compound & system & functional & remark & log10 of the net rate per site in s⁻¹, ignoring competing reactions (150 °C) & log10 of the net rate per site in s⁻¹, ignoring competing reactions (250 °C) & log10 of the net rate per site in s⁻¹, ignoring competing reactions (350 °C) \\
\hline
amorphous HfO$_{2}$ surface with an OH density of 6.7 nm⁻² & reaction Hf(NMe2)4 → HfC8H24N4(H)* (in which the surface's O-H bond parts, with what it took from the surface in brackets; Hf(NMe2)4 = tetrakis(dimethylamido)hafnium) at a full inhibitor layer of 1-hexyne (bound by BuCCH + OH* → C6H9* + H2O; 5.0 per nm²), less one molecule per cell,, 1.19 nm² surface unit cell, gas-phase pressure of 10 Pa & transition-state theory on r2SCAN+rVV10 & not checked against measurements; from a constrained structure, not a true saddle; one patch of a glass that a learned potential made; the product can fall back, so it assumes a further step that takes 1 s; the top may be a constrained point on the way into the layer; with estimated vibrations & -11.0 & -12.9 & -14.1 \\